Computed values

Boltzmann equation in the hybrid HSE06 predicts that Li2BaGaAlO2N2 (P2/m) (temperature: 300) has an average lattice thermal conductivity at room temperature from the Boltzmann transport equation (HSE06) of 5.44 W m-1 K-1, a lattice thermal conductivity along the least conductive direction at room temperature (BTE, HSE06) of 3.17 W m-1 K-1, a max-to-min anisotropy ratio of the phonon thermal conductivity at room temperature from HSE06 BTE calculations of 3.08, an average phonon linewidth-to-frequency ratio at room temperature from the Boltzmann transport equation with HSE06 of 1.70 % and an off-diagonal share of the lattice thermal conductivity at room temperature in an HSE06 BTE calculation of 6.00 %.
HSE06 gives wurtzite AlN (P6$_3$mc) a computed E$_g$ (direct) of 5.62 eV, a calculated density of 3.28 g/cc and an E$_{hull}$ (compound itself excluded from the hull) of -1506 meV per atom. As measured, AlN (P63mc) has a band gap of 6.0 eV (direct) and a density of 3.26 g/cm³ (2H).
r²SCAN predicts that rutile-type ReO$_2$ has a magnetization M of 0.00 Bohr magnetons per atom.
r²SCAN predicts that TiZnCu$_2$Te$_4$ (P$\bar{4}$2m) has a volume per atom of 27.3 Å³ per atom.
r²SCAN predicts that GaScHo (Pnma) has a volume per atom of 23.5 Å³ per atom.
r²SCAN predicts that Ir$_4$NiW$_5$ (P4/m) has a formation energy of -0.21 eV atom⁻¹.
HSE06 predicts that TiCaO$_2$ (P6$_3$/mmc) has a volume per atom of 11.1 Å³ per atom.
r2SCAN+rVV10 predicts that ZnGaAl2 (R3m) has a compression modulus of 85 GPa.